First-principles data

With vdW-DF3-opt2, we obtain for a (010)-oriented film of Mo₃V (~9 Å thick ({110} of the parent cubic lattice), outermost V replaced by Ta) an electron work function of 4.9 eV.